formula; symmetry; system; method; remark; result
aqueous cleavage of the Si-O bond of Si(OH)3-OAs(OH)2 (a cluster model of arsenic-doped oxide) by H3PO4 with H3O⁺; -; associative reaction path, 1 M etchant as a preformed complex, 3 added explicit waters; ωB97M-V/SMD//B3LYP-D4; this method missed its lab check; "largest free energy barrier at 25 °C measured from the reactants or any preceding minimum 58.3 kJ mol⁻¹; base-10 logarithm of the per-bond Eyring rate in s⁻¹ at 25 °C and a pre-associated etchant concentration of 1 mol L⁻¹ 2.6"
Al(acac)(CH3)2* = Al(CH3)2* + acac* over Mo(321); -; acac: acetylacetonate; rev-vdW-DF2; -; "length of the breaking Al-O bond in the transition state 2.44 Å; TS imaginary mode frequency with a frozen slab (absolute value) 74 cm-1; ZPE correction to Ea,fwd -0.01 eV"
an extra Zn atom in amorphous Ti42Si8N50; -; relaxed from the largest voids, mean over sites; PBEsol on r2SCAN geometries; "not checked against measurements; a learned potential made the glass; the glass settled further at some sites"; dissolution energy relative to bulk Zn 0.34 eV
manganese replacing aluminum at a Σ9 (221)/[1-10] symmetrical tilt grain boundary in RuAl with the CsCl structure; -; with 3.75 solute atoms per square nanometre; r²SCAN; the solute's site lies off the boundary plane; "shortest manganese-ruthenium distance 2.54 Å; shortest manganese-aluminum distance 2.71 Å; Bader charge qB of the Mn impurity 0.69 e; increase in normal expansion over the pure, solute-free grain boundary 0.01 Å; Mn impurity moment 3.35 μ_B"
bare Cu(111); -; "N atom (bonded to 2 C and P; one of 3 alike) of intact adsorbed P(NMe2)3, coverage 1.14 per nm²"; PBEsol ΔSCF on r2SCAN+rVV10 geometries; "its lab check passed, but had no case like this; the hole is probably overscreened in this small cell"; N 1s core-level binding energy relative to EF (calibrated against one experimental peak) 399.46 eV
a free-standing (101) film of 6 cation layers cut from rutile (P42/mnm) GeO2; -; 2×1 cell, with 2 × (O added as a peroxide) on each face per 46 Å² cell; one-shot HSE06 on r2SCAN+rVV10 orbitals and geometries; "not checked against measurements; the k-mesh can miss a band edge"; depth of the bulk conduction band minimum below the mean vacuum level of the two faces 6.30 eV
titanium monosilicide; Pnma; interstitial iodine atom, ground-state site, kick-out geometry with I on the Si site, I neighbors: 7 Ti and 4 Si, matrix Si shifted off-lattice, I source: HI, by-product: H2; r²SCAN; "not checked against measurements; the lowest interstitial has a host atom off its site, which may take a high barrier to reach; in the undisturbed crystal it would dissolve less, bind to vacancies much more strongly and perhaps move faster; the small cell strains the interstitial, raising its energy"; "solution energy without ZPE correction 8.36 eV; ZPE-corrected solution energy 8.38 eV"
gas-phase reaction MoH2Cp2 + Si(OCH3)(OSiH3)3 → MoH(OSi(OSiH3)3)Cp2 + CH4; -; "second reactant: a molecular model of a methoxy group; surface modeled: silica"; transition-state theory with Eckart tunneling on ωB97M-V//ωB97X-D3(BJ); not checked against measurements; "log10 per-collision reaction probability (HPL, 100 °C) -45.8; log10 per-collision reaction probability (HPL, 200 °C) -37.8; log10 per-collision reaction probability (HPL, 300 °C) -32.5; log10 per-collision reaction probability (HPL, 400 °C) -28.7"
wurtzite gallium(III) nitride; -; complex formed by cadmium on the gallium site and scandium on the gallium site, charge -1, atom: Cd with 4 N at 2.18 Å, part of the defect; r²SCAN; -; ground-state Bader charge of Cd 0.97 e
H interstitial within a freestanding 1T-HfSe2 monolayer; -; -; r2SCAN+rVV10; "a shallow level, mostly set by the cell's size; depends on the cell's size; the same atoms are lower as another defect; such values missed their lab check"; "E(0/-1) - E_VBM 0.17 eV; E_CBM - E(0/-1) 0.78 eV; CTL (0/-1) w.r.t. vacuum -5.73 eV"
3C-carborundum; -; interstitial cobalt atom, q = -1, defect density 1×10²⁰ cm⁻³, without phonon-carrier scattering; HSE06 (partly with r2SCAN force constants) + T-matrix and Boltzmann transport; "the same calculation in r2SCAN missed its lab check on dopants that give free carriers; the defect's scattering is probably a little low; may not be converged in the phonon mesh"; lattice thermal conductivity κL at 300 K with the defect modeled as a massless force-constant perturbation 392 W/(m·K)
initially bare Si0.5Ge0.5(100), with buckled dimers (p(2×2)), after adsorbing 9.8 F per nm²; -; removal of one surface atom as SiF4(g), 1.23 nm² cell; rev-vdW-DF2//r2SCAN+rVV10; "not checked against measurements; a rebuilt layer, which a real surface needn't reach; an upper bound; one random arrangement of the alloy"; minimum removal energy over the sites sampled, any ligands coming from the surface 1.68 eV
intermediate of the gas-phase protolysis TaI5 + HN(CH3)2 → Ta(N(CH3)2)I4 + HI; -; singlet state, with the old H-N and the new Ta-N as its only reacting bonds; r2SCAN-D4//ωB97X-D3(BJ); not checked against measurements; ΔH_298 with respect to the isolated reactants 0.1 kJ mol⁻¹
HfF4* + H* -> HfF3* + HF* on Hf/N-terminated HfN (100); -; -; r2SCAN+rVV10//rev-vdW-DF2; "the same calculation in rev-vdW-DF2 missed its lab check; a lower path, on which other bonds change too, may exist; freeing the products takes more than this barrier; a lower minimum lies just before the saddle; only an estimate, as no saddle converged; a reactant or product has no intact minimum"; ΔE‡ from the separately adsorbed reactants 3.04 eV
pristine (111) facet of Ir; -; ordered monolayer of the carboxylic acid C9H18O2 (R-COOH → RCOO* + ½ H2, R = octyl), 5.24 × 10¹⁴ molecules/cm², 1 per cell; optB88-vdW on rev-vdW-DF2 geometries; "not checked against measurements; a thicker slab probably binds a little more strongly"; per-molecule reaction energy ΔEr (from the uncoated surface and gaseous reactant, ΔEr < 0 favorable) -1.67 eV
the gas-phase ligand exchange SiH2(CH2CH3)(N(CH3)2) + Zn(C2H5)2 → SiH(CH2CH3)2(N(CH3)2) + ZnH(C2H5); -; -; transition-state theory with Eckart tunneling on PW6B95-D3(BJ)//ωB97X-D3(BJ); not checked against measurements; "log10 of the bimolecular rate constant in cm³/(molecule·s) at 100 °C (high-pressure limit) -27.7; log10 of the bimolecular rate constant in cm³/(molecule·s) at 200 °C (high-pressure limit) -25.4; log10 of the bimolecular rate constant in cm³/(molecule·s) at 300 °C (high-pressure limit) -23.9; log10 of the bimolecular rate constant in cm³/(molecule·s) at 400 °C (high-pressure limit) -22.8"